Formula  Symmetry  System  Functional  Remark  Result  observed
Hf2 S2 Se4 Zr1  Cm, No. 8  -  mBEEF  -  volume 25.4 A^3/atom  -
Nb2PtNi  P4/mmm  -  DFT (PBEsol)  -  bulk resistivity at room temperature 10.9 μΩ·cm  -
Ta2NbCN2  Pm  -  PET-OMat-S (machine-learned potential)  -  min. optical phonon freq. at Γ (imag. as negative) 141.9 cm⁻¹  -
intermetallic TaTiCrRu  P4mm, No. 99  -  BEEF-vdW  -  volume 14.9 A^3/atom  -
BeZn3TeS3  Cm  -  BLYP  -  hole effective mass (harmonic mean over directions) 0.374 m_0  -
magnesium scandium hafnium oxide MgSc2HfO6  R-3, No. 148  -  DFT (PBEsol)  -  incompressibility 123 GPa  -
intermetallic YNiZn4  R3m, No. 160  -  LAK  -  average DOS within approximately ±0.2 eV of the Fermi level 0.498 states/eV per atom  -
intermetallic SrMgZnAl  F-43m, No. 216  at 1.5 gigapascals  mBEEF  -  computed electronic band gap 0.00 eV  -
stannite Cu2CdGeSe4  I-42m  +1.6% uniaxial strain along [100], other dimensions held  PET-OMat-S+D3(BJ) (machine-learned potential)  -  strain energy 1.507 meV per atom; σ_uniaxial (tensile > 0) 1.296 GPa  -
Ag3VS2Se2  Cmm2  -  r²SCAN+D3(BJ)  doubtful  orientationally averaged electronic relative permittivity εr,∞ 5.910; directionally averaged long-wavelength refractive index 2.431  -
hafnium cobalt zinc germanide Hf2CoZnGe2  P3m1, No. 156  -  HSE06 hybrid DFT  -  average DOS within approximately ±0.2 eV of the Fermi level 0.436 states/eV per atom  -
Sc2SnGeO7  Cm  -  r2SCAN meta-GGA  -  highest zone-center phonon frequency of the computed cell 969.4 cm⁻¹  -
ordered Co2Si0.5Ge0.5  Imma, No. 74  -  DFT (PBEsol)  -  min. optical phonon freq. at Γ (imag. as negative) 84.74 cm⁻¹  -
zirconium niobium nitride ZrNb2N3  P4/nmm, No. 129  -  HISS  -  computed electronic band gap 0.00 eV  -
CrB  Cmcm  +3.6% shear strain between [100] and [010]  HSE06 hybrid DFT  -  computed electronic band gap 0.00 eV  unstrained CrB (orthorhombic, Bf type, Cmcm): band gap = 0 eV (metallic, no gap)
Al2 O8 Si2 Sr1  P-3, No. 147  -  AM05  -  computed lowest direct bandgap 5.024 eV  -
osmium ruthenium arsenide OsRuAs4  P2/m, No. 10  -  GW (G0W0 from HSE06)  -  computed electronic band gap 1.14 eV  -
Cu2 O3 Si1  Cmc2_1, No. 36  (100) in-plane biaxial strain of +1.6%, no out-of-plane cell relaxation  rVV10  -  computed electronic band gap 1.07 eV  -
ordered Ba0.25Sr0.75O  Pm-3m, No. 221  -  r2SCAN meta-GGA  -  highest zone-center phonon frequency of the computed cell 303.5 cm⁻¹; alloy formation enthalpy from the Fm-3m parent compounds BaO and SrO 42.73 meV per atom  -
Mg4ZnO5  I4/m  -  PET-MAD-S 1.6 (machine-learned potential)  -  Hill-averaged shear modulus GH 121.5 GPa; Hill Young's modulus EH 291.8 GPa; elastic stiffness c11 303.0 GPa; elastic stiffness c12 81.49 GPa; elastic stiffness c13 99.12 GPa; elastic stiffness c33 297.3 GPa  -
M-type LuTaO4  -  -1.5% uniaxial deformation along [001], cell otherwise fixed  PET-MAD-S 1.6 (machine-learned potential)  -  strain energy 2.949 meV per atom; σ_uniaxial (tensile > 0) -5.369 GPa  -
beta-GaSe  -  under uniaxial strain of -1.5% in the [1-100] direction  r²SCAN+D3(BJ)  -  min. optical phonon freq. at Γ (imag. as negative) 17.40 cm⁻¹  -
gallium lead telluride Ga2PbTe4  C2/m, No. 12  -  r2SCAN meta-GGA  -  elastic Debye temperature θD 144.4 K  -
SrPt3Ga2  P6/mmm  -  rSCAN  -  ΔEf -0.94 eV per atom  -